We ran r²SCAN+U on BaFe(PO4)F2 (space group P21/c, no. 14) and found that its mean Bader basin volume (Ba) is 23.4 Å³, its mean Bader basin volume (Fe) is 7.3 Å³, its mean Bader basin volume (P) is 2.8 Å³, its mean Bader basin volume (O) is 14.6 Å³ and its mean Bader basin volume (F) is 12.9 Å³.

When CsLi2LaI6 (space group R-3, no. 148) is calculated with r²SCAN+rVV10, the mean Bader basin volume (Cs) is 40.0 Å³, the mean Bader basin volume (Li) is 4.3 Å³, the mean Bader basin volume (La) is 22.8 Å³ and the mean Bader basin volume (I) is 53.4 Å³.

When CsLiFe2Cl6 (space group P1) is calculated with r²SCAN+U+rVV10, the mean Bader basin volume (Cs) is 37.8 Å³, the mean Bader basin volume (Li) is 3.7 Å³, the mean Bader basin volume (Fe) is 13.6 Å³ and the mean Bader basin volume (Cl) is 33.8 Å³.

We ran r²SCAN+rVV10 on Ba2BN2Br (space group R-3m, no. 166) and found that its mean Bader basin volume (Ba) is 27.9 Å³, its mean Bader basin volume (B) is 4.5 Å³, its mean Bader basin volume (N) is 24.8 Å³ and its mean Bader basin volume (Br) is 40.6 Å³.

When Rb2Li2PuO4 (space group C2/m) is calculated with r²SCAN+U, the mean Bader basin volume (Rb) is 23.8 Å³, the mean Bader basin volume (Li) is 2.9 Å³, the mean Bader basin volume (Pu) is 16.3 Å³ and the mean Bader basin volume (O) is 16.7 Å³.

When RuRhAl2 (space group P4/mmm) is calculated with DFT (r2SCAN), the mean Bader basin volume (Ru) is 21.9 Å³, the mean Bader basin volume (Rh) is 21.0 Å³ and the mean Bader basin volume (Al) is 4.9 Å³.

When TiSi (space group Cmcm) is calculated with DFT (r2SCAN), the mean Bader basin volume (Ti) is 10.7 Å³ and the mean Bader basin volume (Si) is 18.8 Å³.

We ran r²SCAN+U on Sr2BiFeO6 (space group Fm-3m, no. 225) and found that its mean Bader basin volume (Sr) is 16.8 Å³, its mean Bader basin volume (Bi) is 11.6 Å³, its mean Bader basin volume (Fe) is 7.1 Å³ and its mean Bader basin volume (O) is 13.5 Å³.

We ran DFT (r2SCAN) on Y2CoIr4P3 (space group P-4m2) and found that its mean Bader basin volume (Y) is 13.9 Å³, its mean Bader basin volume (Co) is 11.2 Å³, its mean Bader basin volume (Ir) is 19.4 Å³ and its mean Bader basin volume (P) is 14.3 Å³.

We ran r²SCAN+rVV10 on FeNbSe3 (space group P21/m) and found that its mean Bader basin volume (Fe) is 12.2 Å³, its mean Bader basin volume (Nb) is 13.4 Å³ and its mean Bader basin volume (Se) is 28.1 Å³.

When Ba2Au3Ga4Ge (space group P-4m2, no. 115) is calculated with DFT (r2SCAN), the mean Bader basin volume (Ba) is 25.5 Å³, the mean Bader basin volume (Au) is 27.4 Å³, the mean Bader basin volume (Ga) is 17.8 Å³ and the mean Bader basin volume (Ge) is 23.2 Å³.

When Mn2CuAu9 (space group P4/mmm, no. 123) is calculated with DFT (r2SCAN), the mean Bader basin volume (Mn) is 11.1 Å³, the mean Bader basin volume (Cu) is 11.7 Å³ and the mean Bader basin volume (Au) is 18.6 Å³.

We ran DFT (r2SCAN) on La2CoAu (space group Amm2, no. 38) and found that its mean Bader basin volume (La) is 23.9 Å³, its mean Bader basin volume (Co) is 21.9 Å³ and its mean Bader basin volume (Au) is 30.1 Å³.

When Ca8Zn4Ge5Si3O28 (space group P1) is calculated with DFT (r2SCAN), the mean Bader basin volume (Ca) is 12.2 Å³, the mean Bader basin volume (Zn) is 10.2 Å³, the mean Bader basin volume (Ge) is 7.9 Å³, the mean Bader basin volume (Si) is 2.8 Å³ and the mean Bader basin volume (O) is 15.3 Å³.

When La2MgBi5 (space group Cmmm, no. 65) is calculated with r²SCAN+rVV10, the mean Bader basin volume (La) is 23.8 Å³, the mean Bader basin volume (Mg) is 10.0 Å³ and the mean Bader basin volume (Bi) is 36.6 Å³.

We ran DFT (r2SCAN) on YVPd6 (space group P4/mmm, no. 123) and found that its mean Bader basin volume (Y) is 13.0 Å³, its mean Bader basin volume (V) is 10.3 Å³ and its mean Bader basin volume (Pd) is 17.2 Å³.

We ran r²SCAN+U on K2CuP2O7 (space group P-421m, no. 113) and found that its mean Bader basin volume (K) is 19.3 Å³, its mean Bader basin volume (Cu) is 12.1 Å³, its mean Bader basin volume (P) is 3.0 Å³ and its mean Bader basin volume (O) is 16.7 Å³.

We ran DFT (r2SCAN) on V3AuC (space group Pm-3m) and found that its mean Bader basin volume (V) is 9.9 Å³, its mean Bader basin volume (Au) is 23.8 Å³ and its mean Bader basin volume (C) is 11.2 Å³.

We ran DFT (r2SCAN) on CaCuZn2 (space group Cmcm, no. 63) and found that its mean Bader basin volume (Ca) is 14.5 Å³, its mean Bader basin volume (Cu) is 17.8 Å³ and its mean Bader basin volume (Zn) is 20.7 Å³.

When CuHg(SeO3)2 (space group P21/c, no. 14) is calculated with r²SCAN+U, the mean Bader basin volume (Cu) is 10.9 Å³, the mean Bader basin volume (Hg) is 19.2 Å³, the mean Bader basin volume (Se) is 16.0 Å³ and the mean Bader basin volume (O) is 14.3 Å³.

When Cs2LiGaBi2 (space group Ibam) is calculated with r²SCAN+rVV10, the mean Bader basin volume (Cs) is 42.3 Å³, the mean Bader basin volume (Li) is 4.6 Å³, the mean Bader basin volume (Ga) is 21.3 Å³ and the mean Bader basin volume (Bi) is 53.3 Å³.

When Zn4GaAl (space group Pmmm, no. 47) is calculated with DFT (r2SCAN), the mean Bader basin volume (Zn) is 15.3 Å³, the mean Bader basin volume (Ga) is 16.6 Å³ and the mean Bader basin volume (Al) is 13.2 Å³.

We ran DFT (r2SCAN) on Y2RuGa3 (space group P63/mmc, no. 194) and found that its mean Bader basin volume (Y) is 15.8 Å³, its mean Bader basin volume (Ru) is 22.6 Å³ and its mean Bader basin volume (Ga) is 19.0 Å³.

When ZnPt2Se3 (space group P-3m1, no. 164) is calculated with DFT (r2SCAN), the mean Bader basin volume (Zn) is 15.1 Å³, the mean Bader basin volume (Pt) is 19.6 Å³ and the mean Bader basin volume (Se) is 21.5 Å³.

When NaNiNpS3 (space group Cmcm, no. 63) is calculated with DFT (r2SCAN), the mean Bader basin volume (Na) is 10.0 Å³, the mean Bader basin volume (Ni) is 12.7 Å³, the mean Bader basin volume (Np) is 19.1 Å³ and the mean Bader basin volume (S) is 28.7 Å³.

When Ta6TeSe2 (space group C2/m, no. 12) is calculated with r²SCAN+rVV10, the mean Bader basin volume (Ta) is 16.7 Å³, the mean Bader basin volume (Te) is 30.5 Å³ and the mean Bader basin volume (Se) is 24.9 Å³.

When Y3Mn2C6 (space group P63/m, no. 176) is calculated with DFT (r2SCAN), the mean Bader basin volume (Y) is 14.6 Å³, the mean Bader basin volume (Mn) is 12.9 Å³ and the mean Bader basin volume (C) is 12.0 Å³.

We ran DFT (r2SCAN) on TlBa2Ca3Cu4O11 (space group Pmm2) and found that its mean Bader basin volume (Tl) is 19.0 Å³, its mean Bader basin volume (Ba) is 21.8 Å³, its mean Bader basin volume (Ca) is 11.0 Å³, its mean Bader basin volume (Cu) is 10.5 Å³ and its mean Bader basin volume (O) is 12.8 Å³.

When Ba2PbUO6 (space group Fm-3m, no. 225) is calculated with DFT (r2SCAN), the mean Bader basin volume (Ba) is 26.4 Å³, the mean Bader basin volume (Pb) is 18.9 Å³, the mean Bader basin volume (U) is 13.8 Å³ and the mean Bader basin volume (O) is 15.8 Å³.

We ran DFT (r2SCAN) on Ta2CrRh (space group P4/mmm, no. 123) and found that its mean Bader basin volume (Ta) is 14.9 Å³, its mean Bader basin volume (Cr) is 12.6 Å³ and its mean Bader basin volume (Rh) is 18.4 Å³.

When BaRuAgP (space group P4/nmm) is calculated with DFT (r2SCAN), the mean Bader basin volume (Ba) is 27.9 Å³, the mean Bader basin volume (Ru) is 16.6 Å³, the mean Bader basin volume (Ag) is 28.2 Å³ and the mean Bader basin volume (P) is 21.1 Å³.

When V4Ga3 (space group I4/mmm, no. 139) is calculated with DFT (r2SCAN), the mean Bader basin volume (V) is 12.8 Å³ and the mean Bader basin volume (Ga) is 16.7 Å³.